DFT results

Compound & Case & Theory & Remark & abs(ΔE) between the two domains [eV] \\
\hline
paired La_Hf and V_O at the 180° DW on (100) in o-HfO$_2$ (Pca2_1) & with the tetragonal pattern reversed and the polar layers in register, charge +1, defect at (0, 0, 0) and (-0.25, -0.25, 0.25) of the non-polar parent's cell, 3-fold O site, one defect per 51 Å² of wall & HSE06 on r2SCAN+rVV10 geometries & not checked against measurements; uncorrected for its images' field, which can attract the wall & 0.002 \\
Y on the Hf sublattice at the 180° domain boundary on (010) in polar orthorhombic Hf$_{0.5}$Zr$_{0.5}$O$_2$ (Pca2_1, No. 29) & with the tetragonal pattern kept and the polar layers in register, cations ordered in planes that alternate along c, at -1% biaxial strain across the polar axis, charge -1, defect at (0, 0, 0) of the non-polar parent's cell, one defect per 53 Å² of wall & LDA on r2SCAN+rVV10 geometries & not checked against measurements; uncorrected for its images' field, which can attract the wall & 0.000 \\
N on the O sublattice at the 180° domain boundary on (010) in polar orthorhombic ZrO$_2$ (Pca2_1, No. 29) & with the tetragonal pattern kept and the polar layers in register, charge -1, defect at (0.25, 0.75, 0.25) of the non-polar parent's cell, 3-fold O site, one defect per 54 Å² of wall & LDA on r2SCAN+rVV10 geometries & not checked against measurements; uncorrected for its images' field, which can attract the wall & 0.002 \\